First-principles data

At the PBEsol + defect scattering theory level, the N-vacancy pair (N_i–V_Ru) in Ru2Si (Pnma, #62) (vacancy on the 4c Ru site whose nearest neighbor is Si at 2.44 Å, in a hole beside the vacant site) (remark: not checked against measurements) shows a direction-averaged residual resistivity per atomic percent in the dilute limit of 66.5 μΩ cm per at.%.

At the PBEsol + defect scattering theory level, the N-vacancy pair (N_i–V_Al) in ReAl6 (Cmcm, #63) (vacancy on the 8e Al site, in a hole beside the vacant site) (remark: not checked against measurements; only the initial slope, as a whole at.% may add far less; another form may be the real one) shows a direction-averaged residual resistivity per atomic percent in the dilute limit of 93.3 μΩ cm per at.%.

At the LAK + defect scattering theory level, the C-vacancy pair (C_i–V_Sc) in ScAl2 (Fd-3m, #227) (in a hole beside the vacant site) (remark: not checked against measurements) shows a residual resistivity increase per at.% of defects, dilute limit of 38.8 μΩ cm per at.%.

At the r2SCAN + defect scattering theory level, the N-vacancy pair (N_i–V_Al) in purple gold (Fm-3m, #225) (remark: not checked against measurements; spin-orbit coupling would change it; only metastable, as the same atoms are lower as a pair) shows a residual resistivity increase per at.% of defects, dilute limit of 22.9 μΩ cm per at.%.

At the RPBE + defect scattering theory level, an interstitial O atom (O_i) in cobalt disilicide (Fm-3m, #225) (having pushed one Co off its site) (remark: not checked against measurements; less reliable, as a host atom has left its site; another form may be the real one; another form has nearly the same energy) shows a residual resistivity increase per at.% of defects, dilute limit of 26.1 μΩ cm per at.%.

According to PBEsol + defect scattering theory, the N-vacancy pair (N_i–V_Rh) in rhodium metal (Fm-3m, #225) has a residual resistivity increase per at.% of defects, dilute limit of 4.81 μΩ cm per at.%.

At the LAK + defect scattering theory level, one added atom of chlorine in HfAl3 (I4/mmm, #139) (having taken the site of one Al, which it pushed off, D022 structure) (remark: not checked against measurements; less reliable, as a host atom has left its site) shows a direction-averaged residual resistivity per atomic percent in the dilute limit of 29.9 μΩ cm per at.%.

According to RPBE + defect scattering theory, interstitial O next to a vacancy of Si in YSi (Cmcm) (remark: not checked against measurements) has a direction-averaged residual resistivity per atomic percent in the dilute limit of 81.6 μΩ cm per at.%.

According to PBEsol + defect scattering theory, the O-vacancy pair (O_i–V_Al) in Al3Ru2 (I4/mmm, #139) (vacancy on the 2a Al site) (remark: not checked against measurements; only metastable, as the same atoms are lower as a pair) has a direction-averaged residual resistivity per atomic percent in the dilute limit of 52.3 μΩ cm per at.%.

At the LAK + defect scattering theory level, Ar on Al's site near Al on Cu's site in CuAl2 (I4/mcm) (remark: not checked against measurements) shows a direction-averaged residual resistivity per atomic percent in the dilute limit of 13.7 μΩ cm per at.%.

At the LAK + defect scattering theory level, interstitial H next to a vacancy of Sc in Al3Sc (Pm-3m) (in a hole beside the vacant site) (remark: not checked against measurements) shows a residual resistivity increase per at.% of defects, dilute limit of 12.7 μΩ cm per at.%.

According to RPBE + defect scattering theory, the N-vacancy pair (N_i–V_Si) in lanthanum disilicide (I41/amd, #141) (in a hole beside the vacant site) (remark: not checked against measurements) has a direction-averaged residual resistivity per atomic percent in the dilute limit of 31.5 μΩ cm per at.%.

At the RPBE + defect scattering theory level, the H-vacancy pair (H_i–V_Al) in aluminum (Fm-3m, #225) shows a residual resistivity increase per at.% of defects, dilute limit of 2.01 μΩ cm per at.%.

According to RPBE + defect scattering theory, the O-vacancy pair (O_i–V_Al) in Al3Ni2 (P-3m1, #164) (vacancy on the 2d Al site) (remark: not checked against measurements; only metastable, as the same atoms are lower as a pair) has a direction-averaged residual resistivity per atomic percent in the dilute limit of 29.3 μΩ cm per at.%.

According to r2SCAN + defect scattering theory, Cl at a vacancy of Os near Os on Al's site in AlOs (Pm-3m, #221) (remark: not checked against measurements; spin-orbit coupling would change it) has a residual resistivity increase per at.% of defects, dilute limit of 15.7 μΩ cm per at.%.

According to LAK + defect scattering theory, the O-vacancy pair (O_i–V_Zr) in AlZr (Cmcm, #63) (remark: not checked against measurements; only metastable, as the same atoms are lower as a pair) has a direction-averaged residual resistivity per atomic percent in the dilute limit of 52.4 μΩ cm per at.%.